formula	system	theory	result
In_Cu in CuAl2(001) (θ phase, Al-terminated, site depth 1.0 Å)	In relaxes off the site	rev-vdW-DF2	height of In above the clean surface's top atoms 1.09 Å; displacement of In from the lattice site 2.07 Å; distance from In to the nearest Al 2.75 Å; Bader charge of In -0.57 e; largest displacement of a host atom 0.33 Å
In_Rh in RhAl(110) (Al/Rh-terminated, site depth 4.3 Å)	-	rev-vdW-DF2	height of In above the clean surface's top atoms -4.23 Å; displacement of In from the lattice site 0.11 Å; distance from In to the nearest Al 2.71 Å; distance from In to the nearest Rh 2.86 Å; Bader charge of In -0.30 e; largest displacement of a host atom 0.24 Å
indium substituting for a single rhodium atom 0.5 Å beneath the silicon-terminated (011) surface of RhSi in the MnP structure	axes b < a < c, In relaxes off the site	rev-vdW-DF2	height of In above the clean surface's top atoms 1.01 Å; displacement of In from the lattice site 1.64 Å; distance from In to the nearest Rh 2.82 Å; distance from In to the nearest Si 2.83 Å; Bader charge of In 0.41 e; largest displacement of a host atom 0.16 Å
single In dopant replacing a host atom 2.3 Å under the Pd(111) surface	-	rev-vdW-DF2	height of In above the clean surface's top atoms -2.17 Å; displacement of In from the lattice site 0.09 Å; distance from In to the nearest Pd 2.77 Å; Bader charge of In 0.86 e; largest displacement of a host atom 0.08 Å
substitutional In at the Ta site 1.3 Å below the Al-terminated Al3Ta(110) surface	In relaxes off the site	rev-vdW-DF2	height of In above the clean surface's top atoms 0.79 Å; displacement of In from the lattice site 2.05 Å; distance from In to the nearest Al 2.79 Å; Bader charge of In -0.43 e; largest displacement of a host atom 0.20 Å